DFT results

B2GP-PLYP-D3(BJ)//ωB97X-D3(BJ) run on gaseous GaMe3(NCMe), name: (acetonitrile)trimethylgallium (remark: not checked against measurements) finished: vertical ionization potential = 8.54 eV, adiabatic ionization energy = 7.49 eV, adiabatic electron affinity EA_ad = 0.12 eV, vertical detachment energy (VDE) of the anion = 1.60 eV
PBE0-D3(BJ)//ωB97X-D3(BJ) run on gaseous HfPhCl3, name: trichloro(phenyl)hafnium (remark: not checked against measurements) finished: vertical ionization potential = 9.35 eV, adiabatic ionization energy = 8.86 eV, VEA = 0.80 eV, adiabatic electron affinity EA_ad = 0.94 eV, vertical detachment energy (VDE) of the anion = 1.82 eV
r2SCAN-D4//ωB97X-D3(BJ) run on gaseous WOF4(OMe2), name: (dimethyl ether)tetrafluorooxotungsten (remark: not checked against measurements) finished: vertical ionization potential = 10.97 eV, adiabatic ionization energy (cation is a weakly bound complex of fragments) = 10.09 eV, VEA = 0.94 eV, adiabatic electron affinity EA_ad = 1.49 eV, vertical detachment energy (VDE) of the anion = 2.11 eV
CCSD(T)//ωB97X-D3(BJ) run on gaseous AlCl(OSiMe3), name: chloro(trimethylsiloxo)aluminium (remark: not checked against measurements) finished: vertical ionization potential = 8.39 eV, adiabatic ionisation energy to the rearranged cation = 6.82 eV, VEA = 1.56 eV, adiabatic electron affinity EA_ad = 2.11 eV, vertical detachment energy (VDE) of the anion = 2.68 eV